formula  space group  case  functional  remark  total-energy difference E − E(ordered R3) [meV/atom]
Mo3IrPtAl3  P3  ordered, space group P3, 50% unlike pairs  HSE  doubtful: it includes the strain energy of another functional's geometry  -4.673